Simulation summary

| crystal | symmetry | system | method | remark | result |
|---|---|---|---|---|---|
| HfO2 | Pca2_1, no. 29 | Li diffusing interstitially, path: the lowest for long-range travel along one line, charge +1 | PBEsol | not checked against measurements | migration barrier 1.13 eV; migration volume (positive if pressure raises the barrier) 0.1 Å³; slope of the migration barrier with tensile biaxial strain in the (001) plane -9 meV/%; slope of the migration barrier with tensile strain under uniaxial stress along [100] -12 meV/% |
| wurtzite AlN | - | Ni diffusing interstitially, path: the lowest for long-range travel within one plane, charge +2 | PBEsol | not checked against measurements | migration barrier 1.63 eV; migration volume (positive if pressure raises the barrier) 5.8 Å³ |
| Ti5Si3 | P63/mcm | Ru migration by the vacancy mechanism, on Ti's site, paired with a vacancy of Ti | PBEsol on r²SCAN geometries | not checked against measurements; activation energies built on it missed their lab check | migration barrier (along [001]) 3.00 eV; upper bound on the migration barrier (in all three dimensions) 3.66 eV; top of the highest hop in which the guest moves (above the lowest guest-vacancy pair) 2.86 eV |
| the Al adatom on Al/Sc-terminated C15 Al2Sc(110) | - | ideal cut, lowest-energy termination | PBEsol | the same calculation in r2SCAN missed its lab check on pure metals' adatoms; a lower path may exist; this ideal face wouldn't be stable in equilibrium | migration barrier (across [-110]) 1.85 eV |
| AlRu | Pm-3m, no. 221 | vacancy-assisted Ge migration, on Al's site, paired with a vacancy of Al | RPBE on r²SCAN geometries | not checked against measurements; a structure wasn't relaxed in its final electronic state; an upper bound; activation energies built on it missed their lab check | migration barrier (in all three dimensions) 2.90 eV; top of the highest hop in which the guest moves (above the lowest guest-vacancy pair) 2.41 eV |
| W adatom on the bcc W(111) surface | - | ideal cut | r2SCAN | this method missed its lab check; this ideal face wouldn't be stable in equilibrium | migration barrier 2.61 eV |
| Mo5Si3 | I4/mcm, no. 140 | Mo vacancy (V_Mo) | RPBE | the same calculation in r2SCAN missed its lab check on diffusion in compounds | migration barrier (along c) 1.95 eV; activation energy of diffusion, formation plus migration (along c, stoichiometric crystal at 300 °C) 2.95 eV |
| diffusion of the interstitial H along the Σ19 (331)[1-10] symmetric tilt grain boundary in diamond-cubic Si | - | charge 0 | PBEsol | not checked against measurements | migration barrier (along [1-10]) 0.29 eV; migration barrier (along [11-6]) 0.45 eV; migration barrier in the easiest direction minus the bulk's 0.06 eV; migration barrier in the easiest direction minus the bulk's, plus the segregation energy -0.25 eV |
| MoP | P-6m2, no. 187 | vacancy-assisted Al migration, on Mo's site, paired with a vacancy of Mo | HSE06 on r²SCAN geometries | not checked against measurements; a structure wasn't relaxed in its final electronic state; a saddle isn't fully relaxed; a hybrid on so coarse a k-mesh is unreliable in a metal; activation energies built on it missed their lab check | migration barrier (within the (001) plane) 3.92 eV |
| TiN | Fm-3m, no. 225 | vacancy-assisted Al migration, on N's site, paired with a vacancy of N | RPBE on r²SCAN geometries | not checked against measurements; activation energies built on it missed their lab check | migration barrier (in all three dimensions) 1.91 eV; top of the highest hop in which the guest moves (above the lowest guest-vacancy pair) 1.18 eV |
| the Cu vacancy on fcc Cu(111) | - | in a larger cell of 150 sites, ideal cut | PBEsol | the same calculation in r2SCAN missed its lab check on pure metals' adatoms | migration barrier 0.75 eV |
| IrO2 | P4_2/mnm, no. 136 | vacancy-assisted Al migration, on Ir's site, paired with a vacancy of Ir | RPBE on r²SCAN geometries | not checked against measurements; activation energies built on it missed their lab check | migration barrier (along [001]) 4.10 eV; upper bound on the migration barrier (in all three dimensions) 4.21 eV |
| MgO | Fm-3m, no. 225 | V_Mg-mediated Sn_Mg diffusion, path: the lowest for long-range travel, charge 0 | PBEsol | not checked against measurements | migration barrier 2.86 eV; migration volume (positive if pressure raises the barrier) 2.0 Å³; slope of the migration barrier with tensile biaxial strain in the (001) plane (minimum over orientations) -141 meV/%; slope of the migration barrier with tensile biaxial strain in the (001) plane (maximum over orientations) 30 meV/%; slope of the migration barrier with tensile strain under uniaxial stress along [110] (minimum over orientations) -179 meV/%; slope of the migration barrier with tensile strain under uniaxial stress along [110] (maximum over orientations) 46 meV/% |
| WSi2 | I4/mmm, no. 139 | Na diffusing interstitially | optB86b-vdW on r²SCAN geometries | not checked against measurements | migration barrier (within the (001) plane) 2.13 eV; upper bound on the migration barrier (in all three dimensions) 3.36 eV |
| diffusion of the Si vacancy along the (101) twin boundary in MnP-type NiSi | - | - | r2SCAN | not checked against measurements | migration barrier (along [010]) 0.81 eV; migration barrier (along [-101]) 0.79 eV; migration barrier in the easiest direction minus the bulk's -0.17 eV; migration barrier in the easiest direction minus the bulk's, plus the segregation energy -0.10 eV |
| ZrB2 | P6/mmm, no. 191 | Ru diffusing interstitially | r2SCAN | not checked against measurements | migration barrier (within the (001) plane) 2.42 eV; migration barrier (in all three dimensions) 2.93 eV; energy of the true interstitial above the lowest form, where it takes a host atom's site 1.80 eV; migration barrier as a true interstitial, never resting on a host atom's site 0.62 eV |
| 3C-SiC | F-43m | In migration by the interstitial mechanism, path: the lowest for long-range travel, charge +3 | r2SCAN | not checked against measurements | migration barrier 3.59 eV; migration volume (positive if pressure raises the barrier) 2.5 Å³; slope of the migration barrier with tensile biaxial strain in the (001) plane (minimum over orientations) -143 meV/%; slope of the migration barrier with tensile biaxial strain in the (001) plane (maximum over orientations) -1 meV/%; slope of the migration barrier with tensile strain under uniaxial stress along [110] (minimum over orientations) -182 meV/%; slope of the migration barrier with tensile strain under uniaxial stress along [110] (maximum over orientations) 76 meV/% |
| C | Fd-3m, no. 227 | Zn diffusing interstitially, path: the lowest for long-range travel, charge +2 | HSE06 | - | migration barrier 0.92 eV |
| AlLi | Fd-3m, no. 227 | Li vacancy (V_Li) | PBEsol | the same calculation in r2SCAN missed its lab check on diffusion in compounds | migration barrier 0.13 eV |
| ReAl6 | Cmcm, no. 63 | Al–Re vacancy pair | PBEsol | the same calculation in r2SCAN missed its lab check on diffusion in compounds; a lower path may exist; may depend on the cell's size | migration barrier (along c) 2.79 eV; activation energy of diffusion, formation plus migration (along c, stoichiometric crystal at 300 °C) 4.73 eV |
| AlMo3 | Pm-3n, no. 223 | Mo–Al vacancy pair | PBEsol | the same calculation in r2SCAN missed its lab check on diffusion in compounds; a lower path may exist | migration barrier 1.56 eV; activation energy of diffusion, formation plus migration (stoichiometric crystal at 300 °C) 8.01 eV |
| cubic BAs | F-43m | O migration by the interstitial mechanism, path: the lowest for long-range travel, charge 0 | r2SCAN | not checked against measurements | migration barrier 2.43 eV; migration volume (positive if pressure raises the barrier) -1.9 Å³; slope of the migration barrier with tensile biaxial strain in the (001) plane (minimum over orientations) -85 meV/%; slope of the migration barrier with tensile biaxial strain in the (001) plane (maximum over orientations) 248 meV/%; slope of the migration barrier with tensile strain under uniaxial stress along [110] (minimum over orientations) -42 meV/%; slope of the migration barrier with tensile strain under uniaxial stress along [110] (maximum over orientations) 205 meV/% |
| AlNi | Pm-3m, no. 221 | vacancy-assisted Ag migration, on Ni's site, paired with a vacancy of Ni | PBEsol on r²SCAN geometries | not checked against measurements; an upper bound; activation energies built on it missed their lab check | migration barrier (in all three dimensions) 2.64 eV; top of the highest hop in which the guest moves (above the lowest guest-vacancy pair) 2.04 eV |
| Si adatom on FeB-structured HfSi(110) with mixed Hf–Si termination | - | ideal cut | PBEsol | the same calculation in r2SCAN missed its lab check on pure metals' adatoms; another, rearranged cut of this plane is lower; this ideal face wouldn't be stable in equilibrium | migration barrier (along [001]) 1.63 eV; migration barrier (across [001]) 1.56 eV |